Computed values

Calculations on Pd₂Ga₂Ge (P3̄m1, trigonal) with r2SCAN yield a phonon-limited resistivity at 300 K of 18.5 μΩ cm. Calculations on PdAuAgIn (Pmmm, orthorhombic) (in the unit cell of PdAuCuIn) with r2SCAN yield a phonon-limited resistivity at 300 K of 6.2 μΩ cm. Calculations on Mo₂PtRh (P4/mmm, tetragonal) with r2SCAN (remark: doubtful) yield a phonon-limited resistivity at 300 K of 16.0 μΩ cm. With r2SCAN, we obtain for NbW₃CN₃ (Pmm2, orthorhombic) a phonon-limited resistivity at 300 K of 26.0 μΩ cm. With PBEsol, we obtain for Ta₄GaInC₂ (P6̄m2, hexagonal) (in the unit cell of Ta₄GaAlC₂) a phonon-limited resistivity at 300 K of 17.7 μΩ cm. Calculations on WTi₃N₄ (Cmm2, orthorhombic) with r2SCAN (remark: doubtful) yield a phonon-limited resistivity at 300 K of 60.1 μΩ cm. Calculations on Cu₇Ge (Fm3̄m, cubic) (shear strain of +2.25% between the [110] and [001] directions) with r2SCAN yield a phonon-limited resistivity at 300 K of 6.4 μΩ cm. Calculations on CaPd2Al (Pmmn) with r2SCAN yield a phonon-limited resistivity at 300 K of 10.1 μΩ cm. With r2SCAN, we obtain for Mo₂C (P3̄1m, trigonal) a phonon-limited resistivity at 300 K of 48.8 μΩ cm. Measurements on Mo2C (hexagonal, P63/mmc) find a resistivity of 71 μΩ cm. With r2SCAN, we obtain for MgTaCu₄ (F4̄3m, cubic) a phonon-limited resistivity at 300 K of 36.5 μΩ cm. Calculations on NbMo₂ (Cmme, orthorhombic) with r2SCAN yield a phonon-limited resistivity at 300 K of 7.6 μΩ cm. Calculations on Sc₃GaO (Pm3̄m, cubic) with PBEsol yield a phonon-limited resistivity at 300 K of 26.2 μΩ cm. Calculations on Mg₂ZnCu₃ (R3̄m, rhombohedral) with PBEsol yield a phonon-limited resistivity at 300 K of 4.7 μΩ cm. Calculations on ZrTaNbSi₆ (P2, monoclinic) with r2SCAN yield a phonon-limited resistivity at 300 K of 16.1 μΩ cm. Calculations on TaAuCu (P6̄m2, hexagonal) with PBEsol yield a phonon-limited resistivity at 300 K of 13.0 μΩ cm. Calculations on Ta₇Ir (Pm3̄, cubic) with PBEsol yield a phonon-limited resistivity at 300 K of 58.8 μΩ cm.